* α-cristobalite SiO2(101) with 4.9 single silanols per nm², C atom (in a molecule with no bond to the surface; bonded to H, 2 C and Ru; one of 5 alike) of intact adsorbed (2,4-dimethylpentadienyl)(ethylcyclopentadienyl)ruthenium, coverage 0.61 per nm²: HSE06 ΔSCF on r2SCAN+rVV10 geometries (remark: its lab check passed, but had no case like this) C 1s XPS binding energy referred to the vacuum level of the surface before adsorption and calibrated to a single measured peak 290.30 eV